DFT results

## AgHg2GaTe4 (space group I-42m)
PET-OMAD-S (machine-learned potential) results
elastic constant C<sub>44</sub>: 20.46 GPa
highest zone-center phonon frequency of the computed cell: 191.6 cm-1
ν<sub>VRH</sub>: 0.350
longitudinal acoustic velocity (polycrystalline average): 3.006 km s⁻¹
polycrystalline shear wave velocity: 1.445 km s⁻¹
θ<sub>D</sub> from the mean sound velocity: 151.9 K